DFT results

Crystal, Symmetry, Case, Functional, Remark, Result
BiMnBaF, P4/nmm, "(103) face, outermost layer Ba, subsurface MnBiF, from the bulk band edges", r²SCAN+rVV10, -, electron affinity (EA) 2.42 eV
monoclinic HfO₂, -, titanium-yttrium pair (Ti_{Hf}–Y_{Hf}), PBE0, the host may rearrange around Ti_Hf–Y_Hf(+1), E_bind for Ti_{Hf} (q = +1) + Y_{Hf} (q = 0) → (Ti_{Hf}–Y_{Hf}) (q = +1) (> 0 is attractive) 0.33 eV
Al₄CuMg, Cmcm, "Al/Mg site exchange, charge: 0", DFT (r2SCAN), -, formation energy of a close antisite pair 0.65 eV
Rh₃P₂, P-4m2, "(100) face, outermost layer a half layer of RhP, subsurface Rh₂P", DFT (r2SCAN), -, isotropic part of the surface stress tensor (positive for tension) 0.6 N/m
NpB4, P4/mbm, "(100) surface, ending in NpB over B", DFT (r2SCAN), -, perpendicular relaxation of the outermost boron atoms away from the slab's central plane 0.01 Å; perpendicular relaxation of the outermost neptunium atoms away from the slab's central plane -0.03 Å
TaSrF₇, P2₁/m, fluorine interstitial, hybrid DFT (HSE06), further charges may be stable, (+/0) defect level above the top of the valence band 0.80 eV; (+/0) defect level below the bottom of the conduction band 7.04 eV; (0/-) defect level above the top of the valence band 1.91 eV; (0/-) defect level below the bottom of the conduction band 5.94 eV
B0.969Al0.031As, F-43m, random alloy, DFT (r2SCAN), -, mean first-shell distance R for B–As pairs 2.08 Å; mean first-shell distance R for Al–As pairs 2.32 Å
Cu₃Y₃Sb₄, I-43d, "carbon replacing antimony, in the growth that favours it most", r²SCAN with HSE06 band edges, -, defect formation energy at the valence band maximum (q = +1) 4.64 eV; defect formation energy at the valence band maximum (q = 0) 4.62 eV; defect formation energy at the valence band maximum (q = -1) 4.79 eV
IrInSe₃, R-3, "(0001) face, outermost layer In, subsurface 3 Se, from the bulk band edges", r²SCAN+rVV10, -, valence band maximum below the vacuum level 4.61 eV
SmRb₃P₂S₈, P2₁, "(10-2) face, outermost layer S, subsurface 2 S, from the bulk band edges", r²SCAN+rVV10, 4f levels left out, valence band maximum below the vacuum level 5.15 eV
TiGeO₄, P2₁/c, "fluorine replacing oxygen, site 4e at 0.16 0.19 0.36, in the growth that favours it most", r²SCAN with HSE06 band edges, further charges may be stable, defect formation energy at the valence band maximum (q = +1) -2.36 eV; defect formation energy at the valence band maximum (q = 0) 0.56 eV
TiYGe, I4/mmm, "(103) face, outermost layer a half layer of Ti, subsurface Ge", DFT (r2SCAN), -, WF 3.92 eV
MoW₇, Im-3m, dilute Sn impurity, DFT (r2SCAN), it replaces W; with a chemical potential of 0.0 eV for the replaced atom, solution energy relative to the elemental solute 1.55 eV
MnCa₃Br₈, R-3m, -, hybrid DFT (HSE06), -, calculated E_g (1L) 5.03 eV
HfBa₂O₄, I4/mmm, "hafnium antisite on the barium site, in the growth that favours it most", r²SCAN with HSE06 band edges, -, E_form (E_F at midgap) 0.47 eV
Tutton salt Cs₂Mn(SO₄)₂·6H₂O, -, "(10-2) face, outermost layer H, subsurface H and H, from the bulk band edges", hybrid DFT (HSE06), -, electron affinity (EA) 0.47 eV
zinc-blende InP, -, magnesium-vacancy pair (Mg_{In}–v_{In}), hybrid DFT (HSE06), Mg_In–v_In(0) can rearrange into a lower defect; the host may rearrange around Mg_In–v_In(0); Mg_In–v_In can rearrange into a lower defect; v_In(0) can rearrange into a lower defect; the host may rearrange around v_In(0); v_In can rearrange into a lower defect, "E_bind for p-type limit, E_F = E_v (> 0 is attractive) 1.87 eV; E_bind for neutral pair from neutral constituents (> 0 is attractive) 1.87 eV"
Zn₂PdCa₂, Immm, "(101) face, outermost layer a half layer of Zn, subsurface Ca", DFT (r2SCAN), -, surface energy 0.93 J/m^2
BeGeN₂, Pna2₁, "beryllium vacancy defect, in equilibrium with the phases into which the crystal would decompose", r²SCAN with HSE06 band edges, further charges may be stable, E_form (E_F at midgap) 4.09 eV
LaFe₃B₄O₁₂, R32, "(11-23) face, outermost layer O, subsurface 2 O and LaO, from the bulk band edges", r²SCAN+U, -, electron affinity (EA) 4.07 eV
Co₃TmB₂, P6/mmm, "(10-10) face, outermost layer TmCo, subsurface B", DFT (r2SCAN), -, WF 4.13 eV
GaInGeF₆, P3m1, -, r²SCAN+rVV10, -, E_form -2.39 eV/atom
GdTi₀.₅Cr₀.₅O₃, Pnma, randomly mixed alloy, r²SCAN+U, -, mean first-shell distance R for Ti–O pairs 2.04 Å; mean first-shell distance R for Cr–O pairs 2.00 Å
Ga₄Au₃Sr, P4/mmm, "(001) face, outermost layer a half layer of Sr, subsurface Au", DFT (r2SCAN), -, perpendicular relaxation of the outermost strontium atoms away from the slab's central plane -0.52 Å